First-principles data

Task: estimate the rev-vdW-DF2 result for SiH3(NMe2) adsorbed on bare TaC(100) (adsorbed as the whole molecule, 0.78 per square nanometre).
Answer: shortest bond from adsorbate Si to surface C 1.84 Å